{"compound": "PbSnSi2O8", "space_group": "P2/m", "method": "DFT (PBEsol)", "calculated smallest direct gap [eV]": 0.801}
{"compound": "Be2Cd2Se3S", "space_group": "Cm", "method": "DFT (r2SCAN)", "remark": "without LO-TO splitting", "highest zone-center phonon [cm-1]": 504}
{"compound": "Hg2ZnAu6Pt3", "space_group": "Cmm2", "system": "+1% (100) biaxial strain", "method": "HSEsol", "volume [Å³/atom]": 16.7}
{"compound": "Mg3HgSe3Te", "space_group": "P3m1", "system": "-2.4% (11-20) biaxial strain", "method": "B3LYP+SOC", "volume [Å³/atom]": 28.8}
{"compound": "Ag4SrBa3P2As2", "space_group": "Cm", "method": "DFT (PBEsol)", "volume [Å³/atom]": 25.2}
{"compound": "Nb2Ti2SeS", "space_group": "Imma", "system": "+2.25% shear deformation between [010] and [001]", "method": "HSE06+D3(BJ)", "calculated band gap [eV]": 0.00}
{"compound": "Sn2SSe2Te", "space_group": "P3m1", "method": "rVV10", "remark": "without LO-TO splitting", "highest zone-center phonon [cm-1]": 269}
{"compound": "NiCo3Rh2", "space_group": "C2/m", "method": "HSE12s", "density of states within about 0.2 eV of the Fermi level [states/eV per atom]": 0.282, "spin polarisation near the Fermi level [%]": -4.18, "largest spin moment on one atom [μB]": 2.549}
{"compound": "AgNCO", "space_group": "Cmcm", "method": "r²SCAN+D3(BJ)", "volume [Å³/atom]": 14.5}
{"compound": "LiCsH4N2", "space_group": "Pm", "method": "DFT (PBEsol)", "electron effective mass [m_e]": 0.44}
{"compound": "AgPdO2", "space_group": "Pmmm", "system": "+1% (001) biaxial strain", "method": "DFT (r2SCAN)", "longest distance from Pd to its first shell of neighbours [Å]": 2.011, "strain normal to the (001) plane [%]": -0.949}
{"compound": "CuAl3P2Se2", "space_group": "P-4m2", "method": "r²SCAN+rVV10", "calculated smallest direct gap [eV]": 1.177}